Computed values

STe$_3$WZr (P3m1, No. 156) was studied in rVV10, where its density of states N(E) averaged over approximately E$_F$ ± 0.2 eV equals 0.482 states/eV per atom.

Within DFT-LDA, Mo$_2$TaW$_3$ (Cm, No. 8) (under uniaxial strain of -1% in the [010] direction) is found to have a density of states N(E) averaged over approximately E$_F$ ± 0.2 eV of 0.421 states/eV per atom, a strain energy per atom of 1.753 meV atom⁻¹ and a uniaxial stress (tension positive) of -3.535 GPa.

CdClPPb (P3m1, No. 156) was studied in DFT-LDA, where its density of states N(E) averaged over approximately E$_F$ ± 0.2 eV equals 0.231 states/eV per atom.

Within DFT (PBE), Heusler Co$_2$FeIn (Fm$\bar{3}$m, No. 225) (under uniaxial strain of -2% in the [111] direction) (remark: doubtful) is found to have a density of states N(E) averaged over approximately E$_F$ ± 0.2 eV of 0.330 states/eV per atom and a spin polarisation near the Fermi level of 23.41 %.

Within BLYP, CaFe$_2$O$_6$Zr (R32, No. 155) is found to have a density of states N(E) averaged over approximately E$_F$ ± 0.2 eV of 0.487 states/eV per atom, a spin polarisation near the Fermi level of -70.73 % and a largest single-site spin moment (m$_{max}$) of 2.512 μ_B.

A two-dimensional (2D) nanosheet of AlI$_2$Pd$_4$Ru (in-plane ε$_{xx}$ = ε$_{yy}$ = +1%) was studied in DFT (PBEsol), where its density of states N(E) averaged over approximately E$_F$ ± 0.2 eV equals 0.906 states/eV per atom, its strain energy per atom equals 1.794 meV atom⁻¹ and its average in-plane stress σ$_{2D}$ (+ tensile, − compressive) equals 1.192 N/m.

CN$_2$Nb$_2$Ta (P3m1, No. 156) (biaxial ε$_∥$ = +1.5%, (0001) plane) was studied in DFT (PBE), where its density of states N(E) averaged over approximately E$_F$ ± 0.2 eV equals 0.410 states/eV per atom.

Fe$_6$Ru (C2/m, No. 12) (under uniaxial strain of +1.5% in the [010] direction) was studied in DFT (PBEsol), where its density of states N(E) averaged over approximately E$_F$ ± 0.2 eV equals 0.982 states/eV per atom, its spin polarisation near the Fermi level equals 26.04 %, its largest single-site spin moment (m$_{max}$) equals 2.320 μ_B, its strain energy per atom equals 1.908 meV atom⁻¹ and its uniaxial stress (tension positive) equals 3.684 GPa.